Calculated properties

Ni5Al3 [Cmmm], with the a axis shorter than b by RPBE + defect scattering theory (remark: not checked against measurements) => Δρ$_{0}$ per at.% excess Ni, Ni_Al(2b) antisite-compensated, dilute limit 11.6 μΩ-cm, ρ$_{0}$ per at.% excess Al (dilute limit, Al_Ni antisite, Wyckoff position 2a) 22.1 μΩ-cm